Simulation summary

Within r2SCAN, MoRh2 [#71] is found to have a room-temperature resistivity of 22.6 μΩ·cm. Ti3TaIn2 [#164] was studied in PBEsol, where its room-temperature resistivity equals 45.1 μΩ·cm. ZrNbTi2Si4 [#6] was studied in r2SCAN, where its room-temperature resistivity equals 34.9 μΩ·cm. Within PBEsol, Nb2B3 [#44] is found to have a room-temperature resistivity of 32.0 μΩ·cm. LaAl3 (lanthanum trialuminide) [#166] was studied in PBEsol, where its room-temperature resistivity equals 58.5 μΩ·cm. CaAl2SiSn [#156] (in the unit cell of SrAl2SiSn) was studied in PBEsol, where its room-temperature resistivity equals 68.2 μΩ·cm. Within PBEsol, Ru2GaAl [#225] is found to have a room-temperature resistivity of 8.9 μΩ·cm. Mo (molybdenum) [#229] ([001] axis strained by +3%, remaining dimensions unchanged) was studied in r2SCAN, where its room-temperature resistivity equals 6.3 μΩ·cm. In experiments on unstrained Mo (bcc, Im-3m), the resistivity is 5.2 μΩ cm (273 K). Zr4C2TeSe [P-6m2] was studied in r2SCAN, where its room-temperature resistivity equals 19.4 μΩ·cm. Pt4AuCu [#123] was studied in r2SCAN, where its room-temperature resistivity equals 13.3 μΩ·cm. Sr2CuGa3 [#187] was studied in r2SCAN, where its room-temperature resistivity equals 36.7 μΩ·cm. Within PBEsol, RhNi2Al3 [P4/mmm] is found to have a room-temperature resistivity of 8.4 μΩ·cm. Within PBEsol, WTiSi4 [#129] is found to have a room-temperature resistivity of 33.4 μΩ·cm. VNbW2C2 [#6] (in the unit cell of TaNbW2C2) was studied in PBEsol, where its room-temperature resistivity equals 14.5 μΩ·cm. Within r2SCAN, TiTaAlC [#187] is found to have a room-temperature resistivity of 20.8 μΩ·cm. Within PBEsol, NbW [#67] is found to have a room-temperature resistivity of 6.8 μΩ·cm. Within PBEsol, WRu2Co [P4/mmm] is found to have a room-temperature resistivity of 12.0 μΩ·cm. CaPd2SiAs [#107] was studied in r2SCAN, where its room-temperature resistivity equals 29.7 μΩ·cm. Au3Zn [#123] was studied in PBEsol, where its room-temperature resistivity equals 6.2 μΩ·cm. Within PBEsol, TiVInC [#187] is found to have a room-temperature resistivity of 41.6 μΩ·cm. Within r2SCAN, Nb4C3 [#139] (in the unit cell of W4C3) is found to have a room-temperature resistivity of 32.4 μΩ·cm. Within PBEsol, Sr2AgAl [#38] is found to have a room-temperature resistivity of 32.6 μΩ·cm. Within PBEsol, Mg2ScPd [F-43m] is found to have a room-temperature resistivity of 26.8 μΩ·cm. Zr3Cu4Si2 [#189] (in the unit cell of Zr3Cu4Ge2) was studied in r2SCAN (remark: doubtful), where its room-temperature resistivity equals 84.6 μΩ·cm.